First-principles data

PBE+D3(BJ) run on AlOCl (space group Pmmn, no. 59) (remark: without LO-TO splitting) finished: highest phonon wavenumber at q = 0 (without LO–TO splitting) = 795 cm-1
r2SCAN run on Mo2RuCuAl8 (space group Pmm2, no. 25) finished: density of states within about 0.4 eV of the Fermi energy = 0.437 states/eV per atom